## antipolar Pbca Hf0.5Zr0.5O2 (201) slab in vacuum (8 cation layers), Miller indices referred to a 10.0 × 5.2 × 5.1 Å cell, alternating Hf and Zr planes, 3 H2O adsorbed per 75 Å² cell on each surface
r²SCAN+rVV10 results
remark: not checked against measurements; sensitive to the arrangement of H; the k-mesh can miss a band edge
bulk-based electron affinity of the surface with the higher vacuum level: 2.82 eV
electron affinity from the bulk CBM at the surface with the lower vacuum level: 2.47 eV